Calculated properties

We ran LAK ΔSCF on r2SCAN geometries on an O atom (of a hydroxyl; neighbours Zn at 1.91 Å (which has 4 O), Zn at 1.97 Å (3 O); H at 1.002 Å; 1.0 Å from the defect) at interstitial H (charge -1; as a hydroxyl; nearest metals Zn at 2.4 Å, Zn at 2.5 Å, Zn at 2.7 Å, In at 3.2 Å and Ga at 3.3 Å) in amorphous InGaZnO4 of low density (5.53 g/cm³) (remark: a learned potential made the glass; it may ionize in a larger cell; metals trap two of the electrons, and in HSE06 such forms are almost never as stable as charge +1; includes a lasting rearrangement of the glass; without the cell's charged background, about 0.2 eV higher per unit of positive charge) and found that its core-level O 1s binding-energy shift (relative to its element's mean in the defect-free film) is 0.47 eV.